Computed values

MnIr3Al2 (space group P4/mmm, no. 123); r2SCAN; enthalpy of formation: -0.9 eV atom⁻¹
ScHf5Ru4 (space group P4/mmm, no. 123); r2SCAN; enthalpy of formation: -0.6 eV atom⁻¹
LiVCl3 (space group C2/m); r²SCAN+U; enthalpy of formation: -1.8 eV atom⁻¹
CaLa2TiO6 (space group R-3); r2SCAN; enthalpy of formation: -3.6 eV atom⁻¹
Na2NdHoO4 (space group I-4m2); r2SCAN; enthalpy of formation: -3.0 eV atom⁻¹
CsHgRhF6 (space group P312, no. 149); r2SCAN; enthalpy of formation: -2.1 eV atom⁻¹
CH2N4O (space group P41212, no. 92); r²SCAN+rVV10; enthalpy of formation: -0.2 eV atom⁻¹
CsSrCrCl6 (space group P312, no. 149); r²SCAN+U+rVV10; enthalpy of formation: -2.1 eV atom⁻¹